Computed values

| Formula | Case | Theory | Remark | Result |
|---|---|---|---|---|
| In-Ga-Zn oxide (amorphous, 3:2:1 metal atomic ratio) | O atom (bonded to 2 In, 1 Ga and 1 Zn; to 3 In and 1 Ga without the defect; 2.39 Å from the defect) at interstitial H (charge -1; as H on metal; nearest metals In at 1.9 Å, In at 2.2 Å, In at 2.7 Å, In at 2.8 Å and Ga at 2.9 Å) | LAK on r²SCAN geometries | such values missed their lab check; a learned potential made the glass; usually not the lowest form at this charge | NQCC C_Q for ¹⁷O 3.23 MHz |
| gaseous Ga(OH)(Me-amd)2 | name: bis(N,N'-dimethylacetamidinato)(hydroxo)gallium | ωB97M-V without VV10//ωB97X-D3(BJ) | - | magnitude of the dipole moment 4.03 D |
| hydrogen-terminated (100) surface of Si0.5Ge0.5 (2×1 reconstruction, one H per dimer atom) | reaction Si-H* + Sn(NMe2)4 → Si-Sn(NMe2)3* + HNMe2 (ligand exchange on a hydrogen-ended surface), 1.22 nm² simulation cell | ωB97M-V//r²SCAN+rVV10 | not checked against measurements; includes a rearrangement after desorption; one random arrangement of the alloy | E_des (product) -0.12 eV |
| baddeleyite (zirconium(IV) oxide) | La–Sc complex (La(Zr)–Sc(Zr)), charge -1, spin 1/2, about C1 symmetry, nucleus: Sc with 7 O at 2.03 to 2.66 Å, part of the defect, 2.04 Å from the atom with the most spin | r²SCAN on HSE06 geometries | this charge is never the stable one | Voronoi spin population of the atom -0.011 electrons |